Computed values

[DFT (PBE)] SbVSe4, nanosheet, at the lattice parameters of SbNbSe4: spin polarisation near the Fermi level = 37.57 %
[vdW-DF] CaCu5-type Ni5La (space group P6/mmm) (remark: doubtful: the smearing may have much effect on the result): spin polarisation near the Fermi level = -23.06 %, largest spin moment on one atom = 0.247 μB
[DFT (PBE)] CoRuTaTi (space group P4mm), (110) biaxial strain, ε = +3%: spin polarisation near the Fermi level = 25.15 %, mean in-plane stress, positive in tension = 8.273 GPa
[DFT (PBEsol)] BiFeO3 (space group R3m), at 2.5 GPa: spin polarisation near the Fermi level = -64.55 %